Computed values

Pb2SiS4 in P21/m; r²SCAN; enthalpy of formation: -0.77 eV per atom
GaAl5As6 in C222, on the lattice of GaAl5P6; vdW-DF2; computed VBM–CBM gap: 1.69 eV
zirconium(IV) sulfide in P6_3mc, -1.5% biaxial strain in the (0001) plane; RS-DDH; computed smallest direct gap: 2.357 eV
CaPtN in P4_2/mmc, +3% biaxial strain in the (110) plane; HSE; mean density of states in a window of roughly ±0.2 eV centred on E_F: 0.245 states/eV per atom; strain energy E_s: 9.828 meV per atom; direction-averaged in-plane stress σ_ip (positive for tension): 3.072 GPa
InGeAlTe3 in P3m1; vdW-DF3-opt1; enthalpy of formation: -0.24 eV per atom
ordered In0.5Al0.5Se in R3m; GGA-PBEsol (remark: doubtful: the k-mesh, or the interpolation on it, may be too coarse); orientation-averaged linear thermal expansion coefficient α_L(300 K): 21.43 10⁻⁶/K; in-plane (⊥ c) coefficient of linear thermal expansion at 300 K: 6.719 10⁻⁶/K; α_c at 300 K: 50.86 10⁻⁶/K; macroscopic Grüneisen parameter at 300 K: 1.898
cobalt monosilicide in P6_3/mmc; GGA-PBEsol; mean density of states in a window of roughly ±0.2 eV centred on E_F: 0.490 states/eV per atom; mean Fermi velocity ⟨v_F⟩: 5.412 10⁵ m/s; G_H: 46.88 GPa; Hill Young's modulus E_H: 130.4 GPa; energy per atom referenced to the P213 structure: 279.9 meV per atom; Poisson's ratio ν_H in the Hill approximation: 0.391
Pt6ZnGa in Cmmm; r²SCAN; cell volume per atom: 15.0 Å^3/atom